Calculated properties

Within r2SCAN+rVV10, BiBa<sub>4</sub>S<sub>2</sub> (space group Cmcm) is found to have a formation energy of -1.8 eV atom⁻¹. Measurements on SnS2 (P-3m1) find a density of 4.5 g/cm³ (288 to 298 K) and a cohesive energy of 3.49 eV per atom (heats of formation). Within r2SCAN+rVV10, tin disulfide (SnS<sub>2</sub>) (space group I4/mcm) is found to have a ρ<sub>calc</sub> of 4.55 g/cm^3, an energy relative to competing phases of 296 meV per atom, a cohesive energy of the solid of 3.43 eV atom⁻¹ and a DOS at the Fermi level of 0.04 per eV per atom. Pt<sub>2</sub>Sc<sub>3</sub> (space group P-3m1) was studied in r²SCAN, where its formation energy equals -1.2 eV atom⁻¹. TbIrGa<sub>3</sub> (space group Pnma) was studied in r²SCAN, where its bulk modulus K equals 108 GPa. Within r2SCAN+rVV10, Ba<sub>4</sub>O<sub>3</sub> (space group R-3m) is found to have a net magnetic moment μ of 0.0 μB/atom. Gd<sub>2</sub>AsI<sub>2</sub> (space group P-3m1) was studied in r2SCAN+rVV10, where its ρ<sub>calc</sub> equals 6.61 g/cm^3, its energy relative to competing phases equals -66 meV per atom, its cohesive energy of the solid equals 4.60 eV atom⁻¹ and its DOS at the Fermi level equals 0.33 per eV per atom. Within r²SCAN, beta-Cu<sub>3</sub>Ti(102) surface is found to have a workfunction of 4.3 eV. CrSc<sub>3</sub>O<sub>6</sub> (space group R-3) was studied in r²SCAN (remark: the magnetic order is undecided), where its maximum local moment m<sub>max</sub> equals 2.43 μB, its saturation magnetization equals 0.31 T and its energy gain of the FM state over the most stable alternative spin configuration equals -4 meV per magnetic atom. Within HSE, TbTlTe<sub>4</sub> (space group P4/nbm) (remark: 4f levels left out) is found to have a computed E<sub>gap</sub> of 0.5 eV. Within r2SCANh, Mo<sub>7</sub>Sc<sub>16</sub>SeO<sub>48</sub> (space group Fmmm) is found to have a net magnetic moment μ of 0.0 μB/atom. Within r2SCAN+U+rVV10, TaTi<sub>4</sub>O<sub>8</sub> (space group C2/m) is found to have a cell volume per atom of 12 A^3/atom. Within r²SCAN, the (111) surface of BaPt2 (space group Fd-3m) is found to have a workfunction of 2.4 eV.